According to PET-MAD-S 1.6 (machine-learned potential), ordered Ba$_{0.5}$Sr$_{0.25}$Ca$_{0.25}$Se$_{0.25}$S$_{0.75}$ (Pm, #6) has a formation energy per atom of -2.43 eV/atom.